Simulation summary

crystal	case	functional	remark	energy relative to the most stable structure found for this film [meV per cation]
slab model of the tetragonal HfO2 (112) surface (P42/nmc, free-standing, 8 cation layers)	indexed on a 3.6 × 3.6 × 5.2 Å cell, with 1 HF taken up on each face per 36 Å² cell	r²SCAN+rVV10	not checked against measurements; it may have no barrier to the lower form; only metastable	59